formula  symmetry  system  theory  remark  result
bare RuAl (110) substrate  -  Cl atom (bonded to Al and 2 Ru of the surface) of reacted SiHCl3 (split into Cl2Si (on Ru), H (on Ru) and Cl (on Al and Ru)), adsorbed at an areal density of 1.00/nm²  PBEsol ΔSCF on r2SCAN+rVV10 geometries  not checked against measurements; other products may be lower  Cl 2p3/2 BE shift (after adding the work function of the surface without adsorbates, reference: Cl attached to Si in SiHCl3 vapor) -2.84 eV
gas-phase reaction Al(iPr-amd)Cl2 → Al(iPr-amd)Cl + Cl  -  iPr-amd: N,N'-diisopropylacetamidinate  RPBE//PBE0-D3(BJ)  not checked against measurements  298 K enthalpy of reaction 474.0 kJ mol⁻¹
antipolar orthorhombic (Pbca) Hf0.5Zr0.5O2 doped with 6.25 cat.% Gd, charge-compensated by oxygen vacancies on 1.56% of the O sites  -  in-plane lattice fixed to the polar phase's (111) plane at 0% biaxial strain, most stable orientation of this phase, one Hf15Zr15Gd2O63 special quasirandom structure  HSE06 on r2SCAN+rVV10 geometries  not checked against measurements; 4f levels left out  HOMO energy relative to the polar Pca2_1 film, anion-aligned -0.09 eV; ΔEC relative to the polar Pca21 film (aligned at the anions) 0.08 eV
a-In–Ga–Zn–O with cation ratio In:Ga:Zn = 3:1:2  -  Zn atom (bonded to 4 O; 3.30 Å from the defect) at an O vacancy holding two H (charge 0; as two H on metals; the missing O was bonded to 2 In and 1 Ga; nearest metals Ga at 1.8 Å, In at 2.1 Å, In at 2.4 Å, Ga at 3.4 Å and Zn at 3.5 Å)  HSE06 on r2SCAN geometries  such values missed their lab check; a learned potential made the glass  ⁶⁷Zn quadrupolar coupling constant C_Q 13.5 MHz
(101) surface of α-cristobalite SiO2 with 4.9 NH2 groups per nm²  -  band of the scissor of NH2 bonded to Si (3 modes per cell) at the reacting site before the step N-H* + Hf(NEtMe)4 → N-Hf(NEtMe)3* + HNEtMe, cell area 1.6 nm²  PBEsol  not checked against measurements; one of several forms of this termination  IR intensity per cell with the field normal to the surface 69 km/mol
gas-phase ion-pair formation e⁻ + EtCOOH → CH3CHC(O)OH⁺ + H⁻ + e⁻  -  parent molecule: propionic acid  r2SCAN-D4//ωB97X-D3(BJ)  not checked against measurements  minimum energy thermochemically required for the reaction at 0 K 11.58 eV
gaseous FeCl2(CO)2  -  name: dicarbonyldichloroiron  ωB97X-D3(BJ)  -  zero-point energy correction 0.447 eV; lowest vibrational frequency in the harmonic approximation 39 cm⁻¹; highest harmonic vibrational frequency 2285 cm⁻¹
fluorinated β-Ga2O3(010), with 2.9 terminal F and 8.7 bridging F per nm²  -  etch step HBr(g) → Br (on 1 Ga) + H (on 1 O) (HBr splitting its H-Br bond, starting over Ga and O), 1.37 nm² surface cell  r2SCAN+rVV10  the surface is metastable, as it has a lower form  change in zero-point energy from the adsorbed reactant to the transition state -0.05 eV; zero-point energy difference, transition state minus isolated reactants 0.01 eV; zero-point vibrational energy (ZPVE) correction to the pre-reaction adsorption energy 0.05 eV; ΔZPE_rxn (separated reactants → product) 0.16 eV
isolated system of one neutral selenium atom and one neutral mercury atom  -  positive sign corresponds to δ+ on Hg, lowest electronic state obtained  scalar-relativistic r2SCAN  -  μ at 1.4 Å separation 1.71 D; μ at 1.5 Å separation 2.04 D; μ at 1.6 Å separation 2.36 D; μ at 1.8 Å separation 2.94 D; μ at 2 Å separation 3.47 D; μ at 2.2 Å separation 3.90 D
HfF4(100)  -  reaction Hf* + F* + Zn(C2H5)2(g) → Hf(C2H5)* + ZnF(C2H5)(g) at a top Hf atom (originally bonded to 6 F), 1.52 nm² surface cell  r2SCAN+rVV10  not checked against measurements  reaction energy of ligand uptake 0.86 eV
reaction SrF2(g) + e⁻ → SrF⁻(g) + F(g)  -  -  B2GP-PLYP-D3(BJ)//ωB97X-D3(BJ)  not checked against measurements  minimum energy thermochemically required for the reaction at 0 K 4.94 eV
gas-phase electron-impact dissociative ionization Ir(O)H + e⁻ → H⁺ + IrO + 2e⁻  -  -  CCSD(T)//ωB97X-D3(BJ)  not checked against measurements; some of this molecule's thresholds have a large triples correction; a ground state's spin is unsure  minimum energy thermochemically required for the reaction at 0 K 16.73 eV
clean Si(001)-(2×1) surface  -  band of the scissor of SiH2 bonded to two Ge (one mode per cell) at the reacting site after the step SiH2(g) → SiH2* (at neighbouring atoms of two dimers in one row (bare Ge and bare Ge)), cell area 2.4 nm²  PBEsol  not checked against measurements; the product may have lower forms; rough, from few k-points  in-plane IR intensity per cell (x + y) 170 km/mol
the gas-phase dissociative ionization e⁻ + CHCl2I → CHCl2 + I⁺ + 2 e⁻  -  -  r2SCAN-D4//ωB97X-D3(BJ)  -  minimum energy thermochemically required for the reaction at 0 K 12.07 eV
one Li atom on free-standing monolayer 1T-SnS2 with one S vacancy in the upper face  -  -  HSE06+rVV10 on r2SCAN+rVV10 geometries  not checked against measurements  Ea for penetration of the sheet from above, from the landing site 1.47 eV; crossing barrier from the lower face to the upper face, with the landed adatom as initial state 2.13 eV
ZrN  Fm-3m  freestanding 0.65 nm (110) film, thickness of 4 atomic planes  PBEsol + non-self-consistent spin-orbit coupling on rescaled r2SCAN geometries  functionals differ widely on its moments  density of states at the Fermi level 0.362 states/(eV atom)
InGaZnO4 quenched into the amorphous state at 3 K ps⁻¹  -  O atom (bonded to 3 In and 1 Ga; 3.73 Å from the defect) at interstitial H (charge -1; as a hydroxyl; nearest metals Ga at 2.4 Å, In at 2.4 Å, Zn at 2.4 Å, In at 2.7 Å and Ga at 3.4 Å)  r²SCAN  not checked against measurements; a learned potential made the glass; metals trap two of the electrons, and in HSE06 such forms are almost never as stable as charge +1; includes a lasting rearrangement of the glass; without the cell's charged background, about 0.2 eV higher per unit of positive charge; with the core hole its sign may differ  O 1s binding energy shift without final-state effects, relative to the O average in the defect-free film 0.79 eV; initial-state chemical shift of the O 1s XPS binding energy from the same atom's defect-free value -0.07 eV
clean Cu(110) surface after uptake of 2.8 Br atoms/nm²  -  removal of one surface atom as Cu(g), 0.72 nm² surface cell  rev-vdW-DF2//r2SCAN+rVV10  not checked against measurements; an upper bound  ΔE_removal at the most favorable site found, with any ligands drawn from the surface 3.84 eV
ferroelectric o-phase (Pca21) Hf0.5Zr0.5O2 (001) layer between two grounded Mo (110) contacts  -  8 cation planes thick, ordered alloy, bcc Mo strained to fit the film, abrupt single-domain model, polarization counted from cubic fluorite, with W in place of all the outermost cations and 1 O added for each outermost cation at its top interface, polarized toward the top interface  RPBE on r2SCAN+rVV10 geometries  not checked against measurements  electric field across the film thickness (negative when opposing the polarisation) -1.5 MV/cm
bromine-passivated germanium (111) surface  -  reaction H2(g) + Br* → H* + HBr(g) (exchange with a surface group; the two bonds swap partners) at a surface Ge atom, 1.25 nm² surface cell  r2SCAN+rVV10  not checked against measurements  reaction energy from separated reactants to separated products 0.69 eV; energy of reaction from isolated reactants to adsorbed products, before any product desorbs 0.46 eV; energy of desorption of the gaseous product 0.24 eV
rutile (TiO2)  -  W at the Ti position (W_{Ti}), charge +1, spin 1/2, about D2h symmetry, nucleus: O with 1 W at 1.92 Å and 2 Ti at 2.05 Å, 1.92 Å from the atom with the most spin, mean of 2 alike  HSE06  -  principal component of A(¹⁷O) with the smallest absolute value -0.19 MHz; intermediate-magnitude principal value of the ¹⁷O hyperfine tensor 2.33 MHz; ¹⁷O principal hyperfine coupling constant (largest in magnitude) 4.91 MHz; core correction A1c to the ¹⁷O Fermi-contact hyperfine coupling -2.15 MHz
neutral complex [Mn(HO2)(OH)(H2O)4] in water  -  octahedral, sextet, ligand bound by 1 O, protonated at O; ligand, in any protonation state: peroxide  ωB97M-V/SMD//B3LYP-D4 with 12 explicit outer waters  -  total charge on the outer waters from IAO population analysis -0.08 e
Si0.5Ge0.5(100)-(2×1), one H on each dimer atom, with 6.5 H nm⁻² subsequently substituted by I  -  1.23 nm² surface cell  r2SCAN+rVV10  one random arrangement of the alloy  broken back-bond count per simulation cell 0.0
solid Al(C5H7O3)3 (C5H7O3 has SMILES COC(=O)C=C(C)[O-])  -  2 formula units per primitive cell of the P-1 molecular crystal  rev-vdW-DF2  -  ρ_calc 1.380 g/cm³; lowest optical phonon frequency at Γ 27 cm⁻¹